Relaxed structures from a DFT study of these cases:
- a layer of atomic H on the stepped Rh(211) surface; 9.9 H atoms/nm²
- subsurface interstitial H under the stepped Rh(211) surface
- inward diffusion of H at the stepped Rh(211) surface
- outward diffusion of H at the stepped Rh(211) surface
- the transition state for diffusion of H into the stepped Rh(211) surface

They can include metastable forms, forms that only their symmetry keeps from distorting, and reference structures, such as a clean host or a free molecule. Many lattices were held, and may come from another functional. Learned potentials proposed many of the starting structures, and made any amorphous part.

A slab (7 H and 56 Rh atoms), relaxed in rev-vdW-DF2 with the first 16 atoms held:
63
Lattice="8.5123 0 0 -1.7025 8.3403 0 0 0 23.6" pbc="T T F"
Rh 4.256 1.738 5.5
Rh 5.959 3.823 5.5
Rh -0.851 5.908 5.5
Rh 0.851 7.993 5.5
Rh 6.81 1.39 6.277
Rh 0 3.475 6.277
Rh 1.702 5.56 6.277
Rh 3.405 7.645 6.277
Rh 0.851 1.042 7.054
Rh 2.554 3.128 7.054
Rh 4.256 5.213 7.054
Rh 5.959 7.298 7.054
Rh 3.405 0.695 7.831
Rh 5.107 2.78 7.831
Rh 6.81 4.865 7.831
Rh 0 6.95 7.831
Rh 5.973 0.334 8.578
Rh 7.676 2.42 8.578
Rh 0.867 4.506 8.578
Rh 2.569 6.59 8.579
Rh 1.712 2.078 9.366
Rh 3.415 4.162 9.374
Rh 5.118 6.247 9.374
Rh -1.694 8.332 9.366
Rh 4.262 1.734 10.144
Rh 5.964 3.818 10.145
Rh -0.846 5.903 10.144
Rh 0.858 7.988 10.143
Rh 6.812 1.388 10.891
Rh 0.003 3.473 10.891
Rh 1.705 5.558 10.892
Rh 3.407 7.643 10.892
Rh 0.854 1.04 11.678
Rh 2.554 3.129 11.688
Rh 4.253 5.215 11.694
Rh 5.958 7.297 11.688
Rh 3.401 0.702 12.458
Rh 5.101 2.787 12.464
Rh 6.802 4.87 12.464
Rh -0.008 6.953 12.458
Rh 5.975 0.333 13.211
Rh 7.685 2.413 13.205
Rh 0.869 4.505 13.211
Rh 2.567 6.592 13.219
Rh 0.02 0.02 14.058
Rh 1.687 2.061 14.058
Rh 3.395 4.172 14.087
Rh 5.104 6.265 14.087
Rh 0.843 7.999 14.742
Rh 4.263 1.716 14.768
Rh 5.987 3.799 14.773
Rh -0.828 5.905 14.768
H 2.869 2.827 15.236
H 4.6 4.932 15.239
H 6.316 7.048 15.236
Rh 6.78 1.418 15.493
Rh -0.033 3.499 15.493
Rh 1.65 5.61 15.503
Rh 3.345 7.687 15.503
H 8.012 2.146 16.529
H 6.189 0.152 16.578
H 1.088 4.332 16.579
H 2.785 6.414 16.59

A slab (7 H and 56 Rh atoms), relaxed in rev-vdW-DF2 with the first 16 atoms held:
63
Lattice="8.5123 0 0 -1.7025 8.3403 0 0 0 23.6" pbc="T T F"
Rh 4.256 1.738 5.5
Rh 5.959 3.823 5.5
Rh -0.851 5.908 5.5
Rh 0.851 7.993 5.5
Rh 6.81 1.39 6.277
Rh 0 3.475 6.277
Rh 1.702 5.56 6.277
Rh 3.405 7.645 6.277
Rh 0.851 1.042 7.054
Rh 2.554 3.128 7.054
Rh 4.256 5.213 7.054
Rh 5.959 7.298 7.054
Rh 3.405 0.695 7.831
Rh 5.107 2.78 7.831
Rh 6.81 4.865 7.831
Rh 0 6.95 7.831
Rh 5.968 0.328 8.567
Rh 7.682 2.429 8.569
Rh 0.868 4.508 8.58
Rh 2.568 6.586 8.579
Rh 1.711 2.079 9.379
Rh 3.413 4.161 9.376
Rh 5.117 6.249 9.373
Rh -1.681 8.323 9.363
Rh 4.255 1.733 10.143
Rh 5.96 3.824 10.147
Rh -0.846 5.901 10.149
Rh 0.861 7.991 10.145
Rh 6.836 1.368 10.811
Rh 0.004 3.48 10.896
Rh 1.702 5.562 10.894
Rh 3.402 7.641 10.891
Rh 0.858 1.038 11.694
Rh 2.534 3.134 11.7
Rh 4.247 5.23 11.691
Rh 5.966 7.292 11.692
Rh 3.399 0.698 12.47
H 6.379 1.745 12.463
Rh 5.022 2.85 12.481
Rh 6.805 4.872 12.474
Rh -0.006 6.953 12.465
Rh 0.87 4.517 13.236
Rh 2.566 6.576 13.233
Rh 5.965 0.251 13.267
Rh 7.756 2.449 13.272
Rh 1.709 2.053 14.098
Rh 3.406 4.185 14.093
Rh 5.11 6.246 14.086
Rh -1.675 8.33 14.056
Rh 4.282 1.719 14.793
Rh 5.965 3.803 14.807
Rh -0.838 5.931 14.787
Rh 0.844 7.98 14.755
H 2.898 2.839 15.26
Rh 6.804 1.398 15.517
Rh -0.011 3.493 15.533
H 6.006 5.502 15.502
Rh 1.665 5.597 15.527
Rh 3.37 7.659 15.529
H 6.251 0.102 16.583
H 7.996 2.163 16.576
H 1.09 4.347 16.625
H 2.838 6.354 16.6

A slab (7 H and 56 Rh atoms), relaxed in rev-vdW-DF2 with the first 16 atoms held:
63
Lattice="8.5123 0 0 -1.7025 8.3403 0 0 0 23.6" pbc="T T F"
Rh 4.256 1.738 5.5
Rh 5.959 3.823 5.5
Rh -0.851 5.908 5.5
Rh 0.851 7.993 5.5
Rh 6.81 1.39 6.277
Rh 0 3.475 6.277
Rh 1.702 5.56 6.277
Rh 3.405 7.645 6.277
Rh 0.851 1.042 7.054
Rh 2.554 3.128 7.054
Rh 4.256 5.213 7.054
Rh 5.959 7.298 7.054
Rh 3.405 0.695 7.831
Rh 5.107 2.78 7.831
Rh 6.81 4.865 7.831
Rh 0 6.95 7.831
Rh 5.975 0.333 8.576
Rh 7.678 2.421 8.579
Rh 0.867 4.505 8.579
Rh 2.57 6.588 8.577
Rh 1.714 2.078 9.376
Rh 3.414 4.161 9.373
Rh 5.118 6.247 9.37
Rh -1.69 8.331 9.365
Rh 4.261 1.731 10.142
Rh 5.964 3.819 10.145
Rh -0.845 5.902 10.146
Rh 0.861 7.989 10.141
Rh 6.813 1.387 10.882
Rh 0.003 3.473 10.892
Rh 1.705 5.559 10.889
Rh 3.409 7.642 10.888
Rh 0.854 1.039 11.684
Rh 2.549 3.132 11.697
Rh 4.253 5.216 11.691
Rh 5.964 7.297 11.683
Rh 5.089 2.795 12.447
Rh 3.4 0.699 12.461
Rh 6.805 4.872 12.466
Rh -0.002 6.95 12.456
Rh 5.984 0.307 13.203
Rh 7.705 2.417 13.205
Rh 0.862 4.506 13.22
Rh 2.575 6.586 13.217
Rh -1.675 8.333 14.034
Rh 1.689 2.06 14.076
Rh 3.407 4.185 14.065
Rh 5.102 6.269 14.069
H 5.938 2.133 14.168
Rh 0.842 7.981 14.744
Rh 4.229 1.697 14.809
Rh 5.964 3.865 14.817
Rh -0.839 5.933 14.777
H 2.892 2.857 15.247
Rh 6.857 1.35 15.545
Rh -0.008 3.498 15.508
Rh 1.664 5.597 15.497
H 6.002 5.588 15.508
Rh 3.367 7.648 15.51
H -0.432 2.149 16.545
H 6.285 0.021 16.559
H 1.11 4.314 16.583
H 2.856 6.343 16.568
